Calculated properties

Task: estimate the r²SCAN result for zinc fluorosilicate in P-31c.
Answer: elastic tensor component C11 88.8 GPa, elastic tensor component C12 18.8 GPa, elastic tensor component C13 29.6 GPa, elastic tensor component C33 144 GPa, elastic tensor component C44 47.1 GPa and elastic tensor component C15 -11.7 GPa

Q: What does r²SCAN give for Ba8ZnSn2 in C2/m?
A: The N_5d(EF) of Ba in states/(eV·Ba atom) is 0.37, the N_3d(EF) of Zn in states/(eV·Zn atom) is 0.003, the N_5s(EF) of Sn in states/(eV·Sn atom) is 0.014 and the N_5p(EF) of Sn in states/(eV·Sn atom) is 0.10.

Q: What does r²SCAN give for Rb2Cd3ZnF12 in R-3m?
A: The site-projected magnetic moment of Cd is 0.11 μ_B and the site-projected magnetic moment of Zn is 0.26 μ_B.

Task: estimate the r²SCAN result for AlAsTe in Pca21.
Answer: electron effective mass along the c axis 0.26 mₑ, a-axis electron effective mass 0.27 mₑ and electron effective mass along b 0.32 mₑ